Calculated properties

Y3FeO6 (Cmc21) by r²SCAN → E_form -3.33 eV atom⁻¹